First-principles data

When FIrS [R3m] (at T = 600 K) is calculated with r²SCAN+rVV10, the single-grain lattice thermal conductivity κl (a axis, 100 nm grain) is 12 W m⁻¹ K⁻¹, the b-axis lattice thermal conductivity of a single 100 nm grain is 12 W m⁻¹ K⁻¹ and the lattice thermal conductivity along the c axis within a single 100 nm grain is 0.69 W m⁻¹ K⁻¹. We ran r2SCAN on AgInMg2S4 [Cm] (at T = 300 K) and found that its single-grain lattice thermal conductivity κl (a axis, 100 nm grain) is 1.0 W m⁻¹ K⁻¹, its b-axis lattice thermal conductivity of a single 100 nm grain is 2.3 W m⁻¹ K⁻¹ and its lattice thermal conductivity along the c axis within a single 100 nm grain is 1.5 W m⁻¹ K⁻¹. When alpha-potassium gadolinium tungstate (at T = 300 K) is calculated with r2SCAN, the single-grain lattice thermal conductivity κl (a axis, 100 nm grain) is 1.9 W m⁻¹ K⁻¹, the b-axis lattice thermal conductivity of a single 100 nm grain is 0.97 W m⁻¹ K⁻¹ and the lattice thermal conductivity along the c axis within a single 100 nm grain is 2.0 W m⁻¹ K⁻¹. When AsBaFMn [P4/nmm] (at T = 600 K) is calculated with r2SCAN, the single-grain lattice thermal conductivity κl (a axis, 100 nm grain) is 2.6 W m⁻¹ K⁻¹, the b-axis lattice thermal conductivity of a single 100 nm grain is 2.6 W m⁻¹ K⁻¹ and the lattice thermal conductivity along the c axis within a single 100 nm grain is 1.4 W m⁻¹ K⁻¹. We ran r²SCAN+rVV10 on α-tin selenide [Pnma] (at T = 300 K) and found that its single-grain lattice thermal conductivity κl (a axis, 100 nm grain) is 0.72 W m⁻¹ K⁻¹, its b-axis lattice thermal conductivity of a single 100 nm grain is 2.4 W m⁻¹ K⁻¹ and its lattice thermal conductivity along the c axis within a single 100 nm grain is 1.1 W m⁻¹ K⁻¹. When B2Ni3O8Pt [C2/m] (at T = 600 K) is calculated with r²SCAN+U, the single-grain lattice thermal conductivity κl (a axis, 100 nm grain) is 3.2 W m⁻¹ K⁻¹, the b-axis lattice thermal conductivity of a single 100 nm grain is 11 W m⁻¹ K⁻¹ and the lattice thermal conductivity along the c axis within a single 100 nm grain is 6.2 W m⁻¹ K⁻¹. When K4HgSb2 [R-3m] (at 300 K) is calculated with r²SCAN+rVV10, the single-grain lattice thermal conductivity κl (a axis, 100 nm grain) is 0.70 W m⁻¹ K⁻¹, the b-axis lattice thermal conductivity of a single 100 nm grain is 0.70 W m⁻¹ K⁻¹ and the lattice thermal conductivity along the c axis within a single 100 nm grain is 0.68 W m⁻¹ K⁻¹. When BiInS [C2/m] (at T = 600 K) is calculated with r²SCAN+rVV10, the single-grain lattice thermal conductivity κl (a axis, 100 nm grain) is 0.44 W m⁻¹ K⁻¹, the b-axis lattice thermal conductivity of a single 100 nm grain is 2.2 W m⁻¹ K⁻¹ and the lattice thermal conductivity along the c axis within a single 100 nm grain is 0.68 W m⁻¹ K⁻¹. When Mg2MnO6Sn [R3] (at T = 600 K) is calculated with r²SCAN+U, the single-grain lattice thermal conductivity κl (a axis, 100 nm grain) is 4.4 W m⁻¹ K⁻¹, the b-axis lattice thermal conductivity of a single 100 nm grain is 4.4 W m⁻¹ K⁻¹ and the lattice thermal conductivity along the c axis within a single 100 nm grain is 4.5 W m⁻¹ K⁻¹. We ran r²SCAN+U on cobalt carbonate [R-3c] (at T = 300 K) and found that its single-grain lattice thermal conductivity κl (a axis, 100 nm grain) is 7.8 W m⁻¹ K⁻¹, its b-axis lattice thermal conductivity of a single 100 nm grain is 7.8 W m⁻¹ K⁻¹ and its lattice thermal conductivity along the c axis within a single 100 nm grain is 7.6 W m⁻¹ K⁻¹. We ran r2SCAN on F6InRh [R-3] (at T = 600 K) and found that its single-grain lattice thermal conductivity κl (a axis, 100 nm grain) is 2.8 W m⁻¹ K⁻¹, its b-axis lattice thermal conductivity of a single 100 nm grain is 2.8 W m⁻¹ K⁻¹ and its lattice thermal conductivity along the c axis within a single 100 nm grain is 4.1 W m⁻¹ K⁻¹. We ran r2SCAN on Cr3Cu2S8Sn [R-3m] (at T = 300 K) (remark: metallic, and in good metals electrons carry most of the heat; the lattice part leaves out scattering by electrons, so may be too high) and found that its single-grain lattice thermal conductivity κl (a axis, 100 nm grain) is 4.7 W m⁻¹ K⁻¹, its b-axis lattice thermal conductivity of a single 100 nm grain is 4.7 W m⁻¹ K⁻¹ and its lattice thermal conductivity along the c axis within a single 100 nm grain is 4.5 W m⁻¹ K⁻¹.